Computed values

Crystal  Space group  Functional  Result
Al2Ba2Sb3  C2/m, monoclinic  r²SCAN+rVV10  electrons per atom (filled shells, Ba 5p) 6.0; band centre from the Fermi level (filled shells, Ba 5p) -14.12 eV; electrons per atom (filled shells, Al 3p) 2.0; electrons per atom (filled shells, Sb 5s) 1.6; band centre from the Fermi level (filled shells, Sb 5s) -9.39 eV; electrons per atom (filled shells, Sb 5p) 4.1
SrFeF5  P21/c  r²SCAN+U  electrons per atom (filled shells, Fe 3d) 5.5; band centre from the valence band top (filled shells, Fe 3d) -4.90 eV; electrons per atom (filled shells, F 2p) 5.7; band centre from the valence band top (filled shells, F 2p) -1.97 eV
AgLa3  P4/mmm, tetragonal  r2SCAN  electrons per atom (filled shells, La 5d) 2.3; band centre from the Fermi level (filled shells, La 5d) -0.96 eV; electrons per atom (filled shells, La 4f) 0.1; band centre from the Fermi level (filled shells, La 4f) -0.67 eV; electrons per atom (filled shells, Ag 4d) 9.7; band centre from the Fermi level (filled shells, Ag 4d) -5.01 eV
BaGa2MgPd  Imm2, orthorhombic  r2SCAN  electrons per atom (filled shells, Ga 4p) 2.7; band centre from the Fermi level (filled shells, Ga 4p) -2.15 eV
SrCu2GaF8  P-1  r²SCAN+U  electrons per atom (filled shells, Cu 3d) 9.5; band centre from the Fermi level (filled shells, Cu 3d) -3.09 eV; electrons per atom (filled shells, Ga 4s) 0.4; band centre from the Fermi level (filled shells, Ga 4s) -9.28 eV; electrons per atom (filled shells, Ga 4p) 0.5; band centre from the Fermi level (filled shells, Ga 4p) -7.24 eV
La3Cu4Si4  Immm  r2SCAN  electrons per atom (filled shells, Si 3p) 3.2; band centre from the Fermi level (filled shells, Si 3p) -2.36 eV
O11P4Sn  Cmce, orthorhombic  r2SCAN  electrons per atom (filled shells, Sn 5s) 1.8; band centre from the valence band top (filled shells, Sn 5s) -2.49 eV; electrons per atom (filled shells, Sn 5p) 0.9; band centre from the valence band top (filled shells, Sn 5p) -4.49 eV; electrons per atom (filled shells, P 3p) 1.1; band centre from the valence band top (filled shells, P 3p) -6.75 eV
C22H14Br2O2  P-1, triclinic  r²SCAN+rVV10  electrons per atom (filled shells, Br 4p) 5.0; band centre from the valence band top (filled shells, Br 4p) -3.24 eV
C5HN9O4  P2_1/c, monoclinic  r²SCAN+rVV10  electrons per atom (filled shells, N 2p) 2.8; band centre from the valence band top (filled shells, N 2p) -5.35 eV
Ho2LaNa3Te6  C2/m, monoclinic  r²SCAN+rVV10  electrons per atom (filled shells, Te 5p) 4.8; band centre from the valence band top (filled shells, Te 5p) -1.68 eV
C10H9N3O2S  P-1, triclinic  r²SCAN+rVV10  electrons per atom (filled shells, C 2p) 2.8; band centre from the valence band top (filled shells, C 2p) -4.87 eV; electrons per atom (filled shells, H 1s) 0.7; band centre from the valence band top (filled shells, H 1s) -5.93 eV; electrons per atom (filled shells, O 2p) 4.8; band centre from the valence band top (filled shells, O 2p) -3.51 eV
ordered GeSe0.25S0.75  Pm, monoclinic  r²SCAN+rVV10  electrons per atom (filled shells, Ge 4s) 1.7; band centre from the valence band top (filled shells, Ge 4s) -7.58 eV; electrons per atom (filled shells, Ge 4p) 2.1; electrons per atom (filled shells, Se 4p) 4.3; band centre from the valence band top (filled shells, Se 4p) -3.26 eV; electrons per atom (filled shells, S 3p) 4.4
AtLaO2Sr  P2_1/m, monoclinic  r²SCAN+rVV10  electrons per atom (filled shells, At 6p) 5.5; band centre from the valence band top (filled shells, At 6p) -1.32 eV
Sc3TaRh12  P4/mmm  r2SCAN  electrons per atom (filled shells, Sc 3d) 1.8; band centre from the Fermi level (filled shells, Sc 3d) -2.51 eV; electrons per atom (filled shells, Ta 5d) 3.7; band centre from the Fermi level (filled shells, Ta 5d) -3.33 eV; electrons per atom (filled shells, Rh 4d) 8.3; band centre from the Fermi level (filled shells, Rh 4d) -2.63 eV
CaLaMgO6Ta  Pc, monoclinic  r2SCAN  electrons per atom (filled shells, O 2p) 5.0; band centre from the valence band top (filled shells, O 2p) -1.66 eV
C3H9ClN4O7  P-1, triclinic  r²SCAN+rVV10  electrons per atom (filled shells, C 2p) 2.5; band centre from the valence band top (filled shells, C 2p) -4.87 eV; electrons per atom (filled shells, H 1s) 0.5; band centre from the valence band top (filled shells, H 1s) -5.52 eV; electrons per atom (filled shells, O 2p) 4.4; band centre from the valence band top (filled shells, O 2p) -3.48 eV